Si substituting for Ni at the coincidence interface of Si-terminated NiSi2(111) with Ti-terminated TiN(111), interface supercell with 7:12 surface cells, twist 10.9°, TiN strain components -2.8% and -2.8%, 1 antisite atom per 0.88 nm² / PBEsol (remark: the same calculation in r2SCAN missed its lab check; an idealized interface, with no sites tried inside the TiN; the conductor would break within itself first) / Rice-Wang change in the work of separation per antisite atom (negative if embrittling) (antisite atom on the TiN fracture surface): 0.14 eV
Ti substituting for Si at the coincidence interface of C54 TiSi2(001) with Si-terminated 3C-SiC(111), one antisite atom per 0.59 nm², matched at 3:7 surface cells, rotated by 10.7°, SiC strained by 1.6% and 1%, with a the shortest axis and c the longest / PBEsol (remark: the same calculation in r2SCAN missed its lab check; an idealized interface, with no sites tried inside the SiC) / Rice-Wang change in the work of separation per antisite atom (negative if embrittling) (antisite atom on the TiSi2 fracture surface): 0.37 eV
Si substituting for Co at the coincidence interface of Si-terminated CoSi2(111) with N-terminated wurtzite AlN(000-1), interface supercell with 9:13 surface cells, twist 13.9°, AlN strain components 0.7% and 0.7%, 1 antisite atom per 1.10 nm² / PBEsol (remark: the same calculation in r2SCAN missed its lab check; an idealized interface, with no sites tried inside the AlN; the conductor would break within itself first; includes a transfer of charge that parted faces wouldn't have) / Rice-Wang change in the work of separation per antisite atom (negative if embrittling) (antisite atom on the AlN fracture surface): -3.88 eV
Ru substituting for Al at the Σ3 (111)[1-10] symmetric tilt grain boundary in CsCl-type RuAl, one antisite atom per 0.62 nm² / RPBE (remark: not checked against measurements; the fracture surfaces are metastable) / Rice-Wang change in the work of separation per antisite atom (negative if embrittling) (antisite atom at its most stable site on either fracture surface): 0.06 eV